Computed values

## Rb2K2V2O7 (C2/m)
DFT (r2SCAN) results
⟨q$_{Bader}$⟩(Rb): 0.87 e
⟨q$_{Bader}$⟩(K): 0.87 e
⟨q$_{Bader}$⟩(V): 2.22 e
⟨q$_{Bader}$⟩(O): -1.13 e

## C$_7$H$_{13}$CoN$_{12}$ (P-1)
r2SCAN+rVV10 results
number of 1s electrons per hydrogen atom in filled states: 0.6
centroid of the occupied H 1s PDOS (E$_{VBM}$ = 0): -6.51 eV